Simulation summary

We ran r²SCAN+SOC on orthorhombic MoBiO₄(010) (Pnc2, no. 30) (slab thickness = 5.4 Å) and found that its surface energy is 0.42 J m⁻². We ran DFT (LDA) on As substituting for Cu in Cu3N (Pm-3m) (8.33% As) and found that its calculated energy of the lowest unoccupied state relative to the highest occupied state is 0.000 eV. We ran DFT-PBEsol on MgSiO3 (Cm) and found that its low-frequency dielectric constant is 13.8. In the lab, MgSiO3 (phase not stated) shows a static permittivity of 6 (ceramic, at 1 MHz). We ran DFT-HSE06 on SrPbSn2O6 (Imm2) and found that its length of lattice vector a is 5.735 angstrom, its cell parameter along the b axis is 8.052 angstrom and its length of lattice vector c is 5.784 angstrom. When orthorhombic Ga₂STe₂(100) (Imm2, no. 44) (slab thickness = 10.3 Å) is calculated with DFT-PBEsol, the ionisation energy is 5.33 eV. When La2PdO2 (I4/mmm) is calculated with HISS, the calculated min. direct gap is 0.460 eV. We ran DFT-PBEsol on a neutral missing Al atom in hexagonal Zr₆FeAl₂ (P6̄2m, no. 189) (simulation box of 27 atoms) and found that its DOS within ~0.4 eV of EF is 1.127 states/eV per atom. We ran PBE0-1/3 on CrGaF4 (C2/c) and found that its calculated largest gap near EF is 3.746 eV, its calculated energy of the lowest unoccupied state relative to the highest occupied state is 3.746 eV and its largest local magnetic moment (spin contribution) is 2.596 Bohr magnetons. We ran DFT-HSE06 on tetragonal Hf₂ZrTiO₈ (P4̄2m, no. 111) and found that its length of lattice vector a is 5.050 angstrom and its length of lattice vector c is 5.048 angstrom. When orthorhombic Sc₄Li₂AlGa₃ (Amm2, no. 38) is calculated with PET-OMAD-S (machine-learned potential), the bulk elastic modulus is 61 GPa. We ran DFT-PBEsol on D022 VPt₃(100) (I4/mmm, no. 139) (slab thickness = 7.7 Å) and found that its magnetic moment per atom is 0.16 μB/atom. When monoclinic RbTiSe₂(001) (C2/c, no. 15) (slab thickness = 11.0 Å) is calculated with r²SCAN+rVV10, the largest local magnetic moment (spin contribution) is 0.871 Bohr magnetons.